Simulation summary

1. normal-density SiO₂ continuous random network generated by bond switching, one NO molecule, at one cell's bottleneck, in a ring of 9 Si and 9 O atoms, centred 2.1 Å from the nearest atom of the undisturbed glass, closest contact N to O 2.42 Å: r²SCAN on r²SCAN+rVV10 geometries (remark: not checked against measurements; the glass is a bond-switching model; the search can miss sites where the gas takes an electron or reacts) ETS − E_gas for permeation (TS: highest point of the easiest path through the glass, gas: free-gas reference state) 0.89 eV, diffusion energy barrier ΔE_diff (top of the easiest pathway through the glass, with the lowest-energy site as zero) 1.00 eV
2. MgAl₂O₄ in the amorphous state, one triplet O2 molecule, at one cell's bottleneck, in a ring of 5 Al and 5 O atoms, centred 1.21 Å from the nearest atom of the undisturbed glass, closest contact O to Al 2.15 Å: PBE0-D3(BJ) on r²SCAN+rVV10 geometries (remark: not checked against measurements; a learned potential made the glass; bonds of the glass change; the search can miss sites where the gas takes an electron or reacts; for the intact gas, which may also react with the glass; the gas is partly an ion, which semilocal DFT favours; a lower path may be missing) ETS − E_gas for permeation (TS: highest point of the easiest path through the glass, gas: free-gas reference state) 3.36 eV, diffusion energy barrier ΔE_diff (top of the easiest pathway through the glass, with the lowest-energy site as zero) 2.79 eV
3. Nb₂O₅ in the amorphous state, one triplet O2 molecule, at one cell's bottleneck, in a ring of 5 Nb and 5 O atoms, centred 2.16 Å from the nearest atom of the undisturbed glass, closest contact O to O 2.47 Å: r²SCAN on r²SCAN+rVV10 geometries (remark: not checked against measurements; a learned potential made the glass; the search can miss sites where the gas takes an electron or reacts) ETS − E_gas for permeation (TS: highest point of the easiest path through the glass, gas: free-gas reference state) 1.60 eV, diffusion energy barrier ΔE_diff (top of the easiest pathway through the glass, with the lowest-energy site as zero) 1.47 eV
4. amorphous Hf2Si2O5N2, one Ar atom: r²SCAN+rVV10 (remark: not checked against measurements; a learned potential made the glass; in some cells what the saddle joins is unconfirmed, or the top is approximate, as no saddle converged) median permeation barrier over 5 cells (highest point on the lowest-barrier path through the glass, relative to the free gas) 3.38 eV, median ZPE-corrected permeation barrier over 5 cells, from the free gas to the highest point of the easiest path through the amorphous network 3.42 eV
5. amorphous MgSiO3, one N2 molecule, at one cell's bottleneck, centred 1.22 Å from the nearest atom of the undisturbed glass, closest contact N to Mg 2.15 Å: r²SCAN+rVV10 (remark: not checked against measurements; a learned potential made the glass; bonds of the glass change; counted from a lower form of the glass) ETS − E_gas for permeation (TS: highest point of the easiest path through the glass, gas: free-gas reference state) 2.90 eV, diffusion energy barrier ΔE_diff (top of the easiest pathway through the glass, with the lowest-energy site as zero) 3.18 eV, ZPE correction to the permeation barrier 0.08 eV
6. GeS₂ in the amorphous state, one CH4 molecule, bottleneck of one cell, d(center–nearest atom) = 2.02 Å in the unperturbed host, guest–host d_min = 2.69 Å for H···S: r²SCAN on r²SCAN+rVV10 geometries (remark: not checked against measurements; a learned potential made the glass; the top is approximate, as no saddle converged) ETS − E_gas for permeation (TS: highest point of the easiest path through the glass, gas: free-gas reference state) 0.88 eV, diffusion energy barrier ΔE_diff (top of the easiest pathway through the glass, with the lowest-energy site as zero) 0.75 eV
7. ZrSiO₄ in the amorphous state, one Kr atom, at one cell's bottleneck, in a ring of 2 Zr, 4 Si and 6 O atoms, centred 1.66 Å from the nearest atom of the undisturbed glass, closest contact Kr to O 2.57 Å: r²SCAN+rVV10 (remark: not checked against measurements; a learned potential made the glass; bonds of the glass change) ETS − E_gas for permeation (TS: highest point of the easiest path through the glass, gas: free-gas reference state) 4.28 eV, diffusion energy barrier ΔE_diff (top of the easiest pathway through the glass, with the lowest-energy site as zero) 3.45 eV, ZPE correction to the permeation barrier 0.02 eV
8. TiSi₂O₆ in the amorphous state, one Ar atom, at one cell's bottleneck, in a ring of 2 Ti, 4 Si and 6 O atoms, centred 2.19 Å from the nearest atom of the undisturbed glass, closest contact Ar to O 2.67 Å: r²SCAN+rVV10 (remark: not checked against measurements; a learned potential made the glass; bonds of the glass change) ETS − E_gas for permeation (TS: highest point of the easiest path through the glass, gas: free-gas reference state) 1.15 eV, diffusion energy barrier ΔE_diff (top of the easiest pathway through the glass, with the lowest-energy site as zero) 1.41 eV, ZPE correction to the permeation barrier 0.03 eV
9. GeO₂ in the amorphous state, one HF molecule, at one cell's bottleneck, in a ring of 9 Ge and 9 O atoms, centred 2.08 Å from the nearest atom of the undisturbed glass, closest contact H to O 2.19 Å: PBE0-D3(BJ) on r²SCAN+rVV10 geometries (remark: not checked against measurements; a learned potential made the glass) ETS − E_gas for permeation (TS: highest point of the easiest path through the glass, gas: free-gas reference state) -0.03 eV, diffusion energy barrier ΔE_diff (top of the easiest pathway through the glass, with the lowest-energy site as zero) 0.58 eV
10. As₂Se₃ in the amorphous state, one H2 molecule, bottleneck of one cell, d(center–nearest atom) = 1.98 Å in the unperturbed host, guest–host d_min = 2.56 Å for H···Se: r²SCAN on r²SCAN+rVV10 geometries (remark: not checked against measurements; a learned potential made the glass) ETS − E_gas for permeation (TS: highest point of the easiest path through the glass, gas: free-gas reference state) 0.63 eV, diffusion energy barrier ΔE_diff (top of the easiest pathway through the glass, with the lowest-energy site as zero) 0.59 eV
11. Si₄₀O₇₀ model of amorphous SiOₓ with x = 1.75, one triplet O2 molecule, at one cell's bottleneck, in a ring of 7 Si and 7 O atoms, centred 1.99 Å from the nearest atom of the undisturbed glass, closest contact O to O 2.49 Å: r²SCAN+rVV10 (remark: not checked against measurements; the glass is a bond-switching model; the search can miss sites where the gas takes an electron or reacts) ETS − E_gas for permeation (TS: highest point of the easiest path through the glass, gas: free-gas reference state) 0.69 eV, diffusion energy barrier ΔE_diff (top of the easiest pathway through the glass, with the lowest-energy site as zero) 1.00 eV, ZPE correction to the permeation barrier 0.05 eV
12. CaMgSi₂O₆ in the amorphous state, one H2O molecule, at one cell's bottleneck, in a ring of 4 Ca, 1 Si and 5 O atoms, centred 1.83 Å from the nearest atom of the undisturbed glass, closest contact H to O 1.47 Å: PBE0-D3(BJ) on r²SCAN+rVV10 geometries (remark: not checked against measurements; a learned potential made the glass; bonds of the glass change; for the intact gas, which may also react with the glass) ETS − E_gas for permeation (TS: highest point of the easiest path through the glass, gas: free-gas reference state) 0.36 eV, diffusion energy barrier ΔE_diff (top of the easiest pathway through the glass, with the lowest-energy site as zero) 1.33 eV
13. Si₂₂C₂₂O₃₃H₆₆ model of organosilicate glass (SiCOH) with a methyl-to-silicon ratio of 1, one NO molecule, bottleneck of one cell, d(center–nearest atom) = 1.57 Å in the unperturbed host, guest–host d_min = 2.27 Å for N···H: PBE0-D3(BJ) on r²SCAN+rVV10 geometries (remark: not checked against measurements; the glass is a bond-switching model; the search can miss sites where the gas takes an electron or reacts; what the saddle joins is unconfirmed; the top is approximate, as no saddle converged) ETS − E_gas for permeation (TS: highest point of the easiest path through the glass, gas: free-gas reference state) 0.41 eV, diffusion energy barrier ΔE_diff (top of the easiest pathway through the glass, with the lowest-energy site as zero) 0.58 eV
14. HfO₂ in the amorphous state, one triplet O2 molecule, at one cell's bottleneck, in a ring of 4 Hf and 4 O atoms, centred 1.77 Å from the nearest atom of the undisturbed glass, closest contact O to O 2.09 Å: r²SCAN+rVV10 (remark: not checked against measurements; a learned potential made the glass; the search can miss sites where the gas takes an electron or reacts; for the intact gas, which may also react with the glass; the gas is partly an ion, which semilocal DFT favours; some of the gas's spin passes to the glass; a lower path may be missing) ETS − E_gas for permeation (TS: highest point of the easiest path through the glass, gas: free-gas reference state) 4.09 eV, diffusion energy barrier ΔE_diff (top of the easiest pathway through the glass, with the lowest-energy site as zero) 3.05 eV, ZPE correction to the permeation barrier 0.05 eV
15. amorphous Sc2O3, one Ne atom, at one cell's bottleneck, in a ring of 4 Sc and 4 O atoms, centred 1.92 Å from the nearest atom of the undisturbed glass, closest contact Ne to O 2.16 Å: rev-vdW-DF2 on r²SCAN+rVV10 geometries (remark: not checked against measurements; a learned potential made the glass) ETS − E_gas for permeation (TS: highest point of the easiest path through the glass, gas: free-gas reference state) 2.32 eV, diffusion energy barrier ΔE_diff (top of the easiest pathway through the glass, with the lowest-energy site as zero) 1.38 eV
16. Na₂Si₂O₅ in the amorphous state, one Ar atom, at one cell's bottleneck, in a ring of 3 Na, 3 Si and 6 O atoms, centred 1.04 Å from the nearest atom of the undisturbed glass, closest contact Ar to Na 2.58 Å: r²SCAN+rVV10 (remark: not checked against measurements; a learned potential made the glass; bonds of the glass change) ETS − E_gas for permeation (TS: highest point of the easiest path through the glass, gas: free-gas reference state) 1.75 eV, diffusion energy barrier ΔE_diff (top of the easiest pathway through the glass, with the lowest-energy site as zero) 1.86 eV, ZPE correction to the permeation barrier 0.02 eV
17. GeSe₂ in the amorphous state, one NH3 molecule: r²SCAN+rVV10 (remark: not checked against measurements; a learned potential made the glass; in some cells a lower path may be missing, or the top is approximate, as no saddle converged, or one of the path's saddles is unconfirmed, so the barrier may be too low) median permeation barrier over 5 cells (highest point on the lowest-barrier path through the glass, relative to the free gas) 0.25 eV, median ZPE-corrected permeation barrier over 5 cells, from the free gas to the highest point of the easiest path through the amorphous network 0.32 eV
18. fluorosilicate glass (SiOF) with 7% F (modelled as Si36F8O68), one Xe atom, at one cell's bottleneck, in a ring of 10 Si and 10 O atoms, centred 1.55 Å from the nearest atom of the undisturbed glass, closest contact Xe to F 2.80 Å: rev-vdW-DF2 on r²SCAN+rVV10 geometries (remark: not checked against measurements; the glass is a bond-switching model) ETS − E_gas for permeation (TS: highest point of the easiest path through the glass, gas: free-gas reference state) 2.17 eV, diffusion energy barrier ΔE_diff (top of the easiest pathway through the glass, with the lowest-energy site as zero) 2.39 eV
19. amorphous SiOₓ with x = 1.5 (modelled as Si44O66), one Ar atom, at one cell's bottleneck, in a ring of 7 Si and 5 O atoms, centred 1.96 Å from the nearest atom of the undisturbed glass, closest contact Ar to O 2.54 Å: r²SCAN on r²SCAN+rVV10 geometries (remark: not checked against measurements; the glass is a bond-switching model) ETS − E_gas for permeation (TS: highest point of the easiest path through the glass, gas: free-gas reference state) 1.86 eV, diffusion energy barrier ΔE_diff (top of the easiest pathway through the glass, with the lowest-energy site as zero) 1.91 eV
20. SnO₂ in the amorphous state, one He atom: PBE0-D3(BJ) on r²SCAN+rVV10 geometries (remark: not checked against measurements; a learned potential made the glass) median permeation barrier over 5 cells (highest point on the lowest-barrier path through the glass, relative to the free gas) 1.72 eV, overall diffusion barrier along the optimal minimum-energy path (MEP) through the glass, referenced to the lowest-energy site (5-cell median) 1.32 eV
21. ZrO₂ in the amorphous state, one triplet O2 molecule, at one cell's bottleneck, in a ring of 4 Zr and 4 O atoms, centred 1.69 Å from the nearest atom of the undisturbed glass, closest contact O to O 2.18 Å: rev-vdW-DF2 on r²SCAN+rVV10 geometries (remark: not checked against measurements; a learned potential made the glass; bonds of the glass change; the search can miss sites where the gas takes an electron or reacts; for the intact gas, which may also react with the glass; the gas is partly an ion, which semilocal DFT favours; some of the gas's spin passes to the glass; a lower path may be missing) ETS − E_gas for permeation (TS: highest point of the easiest path through the glass, gas: free-gas reference state) 3.84 eV, diffusion energy barrier ΔE_diff (top of the easiest pathway through the glass, with the lowest-energy site as zero) 2.96 eV
22. In₂O₃ in the amorphous state, one H2 molecule, at one cell's bottleneck, in a ring of 3 In and 3 O atoms, centred 1.81 Å from the nearest atom of the undisturbed glass, closest contact H to O 1.71 Å: rev-vdW-DF2 on r²SCAN+rVV10 geometries (remark: not checked against measurements; a learned potential made the glass; for the intact gas, which may also react with the glass; the barrier is only a lower bound for its path) ETS − E_gas for permeation (TS: highest point of the easiest path through the glass, gas: free-gas reference state) 2.43 eV, diffusion energy barrier ΔE_diff (top of the easiest pathway through the glass, with the lowest-energy site as zero) 1.82 eV
23. borosilicate glass (BSG) with 4 B atoms per 15 Si atoms (Si₃₀B₈O₇₂ cell), one CO2 molecule, at one cell's bottleneck, in a ring of 6 Si, 1 B and 7 O atoms, centred 1.88 Å from the nearest atom of the undisturbed glass, closest contact C to O 2.43 Å: rev-vdW-DF2 on r²SCAN+rVV10 geometries (remark: not checked against measurements; the glass is a bond-switching model) ETS − E_gas for permeation (TS: highest point of the easiest path through the glass, gas: free-gas reference state) 1.14 eV, diffusion energy barrier ΔE_diff (top of the easiest pathway through the glass, with the lowest-energy site as zero) 1.53 eV
24. Y₂Si₂O₇ in the amorphous state, one Ar atom, at one cell's bottleneck, in a ring of 3 Y, 3 Si and 6 O atoms, centred 1.81 Å from the nearest atom of the undisturbed glass, closest contact Ar to O 2.54 Å: PBE0-D3(BJ) on r²SCAN+rVV10 geometries (remark: not checked against measurements; a learned potential made the glass; bonds of the glass change) ETS − E_gas for permeation (TS: highest point of the easiest path through the glass, gas: free-gas reference state) 4.09 eV, diffusion energy barrier ΔE_diff (top of the easiest pathway through the glass, with the lowest-energy site as zero) 3.73 eV
25. HfAl₂O₅ in the amorphous state, one N2 molecule, at one cell's bottleneck, in a ring of 4 Al, 2 Hf and 6 O atoms, centred 1.58 Å from the nearest atom of the undisturbed glass, closest contact N to O 2.06 Å: r²SCAN+rVV10 (remark: not checked against measurements; a learned potential made the glass; bonds of the glass change; for the intact gas, which may also react with the glass; the gas is partly an ion, which semilocal DFT favours; one of the path's saddles is unconfirmed, so the barrier may be too low; a lower path may be missing) ETS − E_gas for permeation (TS: highest point of the easiest path through the glass, gas: free-gas reference state) 5.50 eV, diffusion energy barrier ΔE_diff (top of the easiest pathway through the glass, with the lowest-energy site as zero) 3.72 eV, ZPE correction to the permeation barrier 0.08 eV
26. porous organosilica glass (SiCOH) with Me/Si = 2/3 (simulation cell: Si₂₇C₁₈O₄₅H₅₄), one NO molecule, bottleneck of one cell, d(center–nearest atom) = 2.87 Å in the unperturbed host, guest–host d_min = 2.82 Å for O···H: rev-vdW-DF2 on r²SCAN+rVV10 geometries (remark: not checked against measurements; the glass is a bond-switching model; the search can miss sites where the gas takes an electron or reacts; a lower path may be missing; the top is approximate, as no saddle converged) ETS − E_gas for permeation (TS: highest point of the easiest path through the glass, gas: free-gas reference state) -0.16 eV, diffusion energy barrier ΔE_diff (top of the easiest pathway through the glass, with the lowest-energy site as zero) 0.04 eV
27. amorphous Ta2O5, one triplet O2 molecule, at one cell's bottleneck, in a ring of 6 Ta and 6 O atoms, centred 1.8 Å from the nearest atom of the undisturbed glass, closest contact O to O 2.25 Å: rev-vdW-DF2 on r²SCAN+rVV10 geometries (remark: not checked against measurements; a learned potential made the glass; bonds of the glass change; the search can miss sites where the gas takes an electron or reacts; the barrier is only a lower bound for its path; one of the path's saddles is unconfirmed, so the barrier may be too low; a lower path may be missing) ETS − E_gas for permeation (TS: highest point of the easiest path through the glass, gas: free-gas reference state) 3.23 eV, diffusion energy barrier ΔE_diff (top of the easiest pathway through the glass, with the lowest-energy site as zero) 2.65 eV
28. Y₂O₃ in the amorphous state, one He atom, at one cell's bottleneck, in a ring of 3 Y and 3 O atoms, centred 1.68 Å from the nearest atom of the undisturbed glass, closest contact He to O 2.08 Å: rev-vdW-DF2 on r²SCAN+rVV10 geometries (remark: not checked against measurements; a learned potential made the glass; bonds of the glass change) ETS − E_gas for permeation (TS: highest point of the easiest path through the glass, gas: free-gas reference state) 1.49 eV, diffusion energy barrier ΔE_diff (top of the easiest pathway through the glass, with the lowest-energy site as zero) 1.31 eV
29. Al₃O₃N in the amorphous state, one Ne atom, at one cell's bottleneck, in a ring of 6 Al, 3 N and 3 O atoms, centred 1.12 Å from the nearest atom of the undisturbed glass, closest contact Ne to Al 2.12 Å: r²SCAN+rVV10 (remark: not checked against measurements; a learned potential made the glass; bonds of the glass change; the top is approximate, as no saddle converged) ETS − E_gas for permeation (TS: highest point of the easiest path through the glass, gas: free-gas reference state) 3.47 eV, diffusion energy barrier ΔE_diff (top of the easiest pathway through the glass, with the lowest-energy site as zero) 2.92 eV, ZPE correction to the permeation barrier 0.05 eV
30. Zr₂Al₂O₇ in the amorphous state, one triplet O2 molecule, at one cell's bottleneck, in a ring of 4 Al, 3 Zr and 7 O atoms, centred 1.49 Å from the nearest atom of the undisturbed glass, closest contact O to Al 2.04 Å: rev-vdW-DF2 on r²SCAN+rVV10 geometries (remark: not checked against measurements; a learned potential made the glass; bonds of the glass change; the search can miss sites where the gas takes an electron or reacts; for the intact gas, which may also react with the glass; the gas is partly an ion, which semilocal DFT favours; a lower path may be missing) ETS − E_gas for permeation (TS: highest point of the easiest path through the glass, gas: free-gas reference state) 4.33 eV, diffusion energy barrier ΔE_diff (top of the easiest pathway through the glass, with the lowest-energy site as zero) 3.65 eV